{"compound": "nickel", "space_group": "Fm-3m", "system": "in shear on (111) along [-1-12], other stresses relaxed", "method": "PBEsol", "remark": "not checked against measurements; in PBEsol an instability sets in before the peak", "engineering shear strain γm corresponding to the stress maximum [%]": 24.5}
{"compound": "Pt2Si", "space_group": "I4/mmm", "system": "in shear on (010) along [100], other stresses relaxed", "method": "r²SCAN", "remark": "not checked against measurements; the crystal gives way abruptly", "engineering shear strain γm corresponding to the stress maximum [%]": 3.9}
{"compound": "pentatungsten trisilicide", "space_group": "I4/mcm", "system": "W5Si3-type structure, in shear on (010) along [001], other stresses relaxed", "method": "RPBE", "remark": "not checked against measurements", "engineering shear strain γm corresponding to the stress maximum [%]": 22.8}
{"compound": "osmium", "space_group": "P63/mmc", "system": "in shear on (0001) along [1-100], other stresses relaxed", "method": "r²SCAN", "remark": "not checked against measurements", "engineering shear strain γm corresponding to the stress maximum [%]": 12.2}
{"compound": "BaF2", "space_group": "Fm-3m", "system": "fluorite-type structure, in shear on (111) along [11-2], other stresses relaxed", "method": "RPBE", "remark": "not checked against measurements; in r2SCAN an instability sets in before the peak", "engineering shear strain γm corresponding to the stress maximum [%]": 26.7}
{"compound": "zirconium trialuminide", "space_group": "I4/mmm", "system": "D023 structure, in shear on (010) along [100], other stresses relaxed", "method": "PBEsol", "remark": "not checked against measurements", "engineering shear strain γm corresponding to the stress maximum [%]": 24.5}
{"compound": "ruthenium monosilicide", "space_group": "Pm-3m", "system": "in shear on (001) along [100], other stresses relaxed", "method": "RPBE", "remark": "not checked against measurements; in r2SCAN an instability sets in before the peak", "engineering shear strain γm corresponding to the stress maximum [%]": 31.5}
{"compound": "cadmium telluride", "space_group": "F-43m", "system": "in shear on (110) along [001], other stresses relaxed", "method": "r²SCAN", "remark": "not checked against measurements; the crystal gives way abruptly", "engineering shear strain γm corresponding to the stress maximum [%]": 25.4}